Computed values

r²SCAN+U shifted to the HSE06 gap run on SrCo₆O₁₁ (P6₃/mmc) finished: refractive index at 589 nm (across c) = 3.83, refractive index at 589 nm (along c) = 3.81
r2SCAN meta-GGA run on Li₃Tm₃ZrSe₈ (R3̄m) (remark: 4f levels left out) finished: calculated band gap = 1.58 eV
r²SCAN shifted to the HSE06 gap run on Zn₂OS (I4̄2d) finished: calculated onset above band gap = 0.08 eV, onset of direct absorption at 10 per μm = 3.77 eV, direct absorption at 589 nm = 0.00 per μm, efficiency of an ideal solar cell 0.5 μm thick by direct absorption = 9.6 %
r²SCAN+rVV10 run on Cu₂InGaTe₂Se₂ (C2) finished: elastic constant (C44) = 33.6 GPa, elastic constant (C55) = 15.6 GPa, elastic constant (C66) = 34.7 GPa, elastic constant (C15) = 1.1 GPa, elastic constant (C25) = 0.0 GPa, elastic constant (C35) = 0.1 GPa
r2SCAN meta-GGA run on Hf₂MnRu (Fm3̄m) finished: colour CIELAB (L*) = 75, colour CIELAB (a*) = -1, colour CIELAB (b*) = -2, colour CIELAB (C*) = 2
r2SCAN meta-GGA run on Y₆P₅F (C2/m) finished: states at the Fermi level per eV per atom of its element (Y 4d) = 0.45, states at the Fermi level per eV per atom of its element (P 3p) = 0.063, states at the Fermi level per eV per atom of its element (F 2p) = 0.033
r²SCAN+U shifted to the HSE06 gap run on V3P6O20 (C2221) finished: refractive index at long wavelengths = 1.71, electronic permittivity = 2.93, refractive index at 589 nm = 2.30, birefringence at long wavelengths = 0.103, birefringence at 589 nm = 1.336, onset of direct absorption at 1 per μm = 1.99 eV
r2SCAN meta-GGA run on Zr2NiRu (P4/mmm) finished: resistivity times mean free path along worst axis = 20.7 ×10⁻¹⁶ Ω m²
r2SCAN meta-GGA run on Fr₅Rb₃F₈ (R3̄m) finished: energy above hull = 15 meV/atom, density = 5.93 g/cm³, formation energy with spin-orbit coupling = -2.790 eV/atom
r2SCAN meta-GGA run on ZrNbSi₂ (Pmc2₁) finished: interband ε2 (3 eV) = 14, interband ε2 (5 eV) = 12
r2SCAN meta-GGA run on MgPtTeO₆ (P3̄1c) finished: bulk over shear modulus = 1.81, longitudinal sound speed = 5.69 km/s, transverse sound speed = 3.21 km/s, mean sound speed = 3.57 km/s, Debye temperature = 473 K, minimum lattice thermal conductivity = 1.3 W/(m K)
r²SCAN+U+rVV10 run on Co(AsF₃)₂(AsF₆)₂ (P2₁/c) finished: mean Bader basin volume (Co) = 9.0 Å³, mean Bader basin volume (As) = 11.0 Å³, mean Bader basin volume (F) = 14.2 Å³
r²SCAN+rVV10 run on C3H8Cl5N2NaO2Os (P-1) finished: shear modulus = 7.0 GPa, Young's modulus = 18.4 GPa, Poisson ratio = 0.32, density = 2.84 g/cm³, hydrostatic bulk modulus = 16.2 GPa, universal anisotropy index = 1.2
r2SCAN meta-GGA run on Ta₂VPt₃ (Pmma) finished: mean Bader charge (Ta) = 1.23 e, mean Bader charge (V) = 1.11 e, mean Bader charge (Pt) = -1.19 e
HSE06 hybrid DFT run on CuSeO3 (C2/m) finished: calculated least direct gap = 3.37 eV
r2SCAN meta-GGA run on Rh₁₀As₄P (R3̄m) finished: electrons per atom (filled shells, P 3p) = 3.3, band centre from the Fermi level (filled shells, P 3p) = -5.61 eV
r2SCAN meta-GGA run on LaPd₂B₂C (I4/mmm) finished: resistivity times mean free path along worst axis = 19.9 ×10⁻¹⁶ Ω m²
r2SCAN meta-GGA run on MgAg₁₄Sn (P4/mmm) finished: absorption of a small sphere in water (400 to 700 nm) = 29 μm²/μm³, absorption of a small sphere in water (700 to 1350 nm) = 1.2 μm²/μm³
r²SCAN+U shifted to the HSE06 gap run on MgV₂O₂F₆ (C2) finished: refractive index at long wavelengths = 1.74, electronic permittivity = 3.02, refractive index at 589 nm = 1.80, birefringence at long wavelengths = 0.277, birefringence at 589 nm = 0.339, Abbe number = 14
HSE06 hybrid DFT run on C₁₅H₁₇F₂NO₂ (P2₁) finished: calculated least direct gap = 3.76 eV, calculated band gap with spin-orbit coupling = 3.76 eV
r²SCAN+U run on ZnMnTi₂O₆ (R3) finished: shear modulus = 65.4 GPa, Young's modulus = 175 GPa, Poisson ratio = 0.34, density = 4.88 g/cm³, hydrostatic bulk modulus = 179 GPa, universal anisotropy index = 1.0
r²SCAN shifted to the HSE06 gap run on Ag₂ThF₆ (Immm) finished: refractive index at long wavelengths = 1.60, electronic permittivity = 2.57, refractive index at 589 nm = 1.62, birefringence at long wavelengths = 0.019, birefringence at 589 nm = 0.020, Abbe number = 66
r2SCAN meta-GGA run on BaSrH₂F₆ (C2/c) finished: energy above hull = 35 meV/atom, cohesive energy = 4.58 eV/atom, density = 4.39 g/cm³
r2SCAN meta-GGA run on Zr₃NbCu₂ (P4/mmm) finished: mean Bader charge (Zr) = 1.06 e, mean Bader charge (Nb) = -0.73 e, mean Bader charge (Cu) = -1.23 e